Computed values

r2SCAN predicts that Mn₄Cu₂AlGe in #107 has a shear modulus of 47 GPa and a Young's modulus of 122 GPa.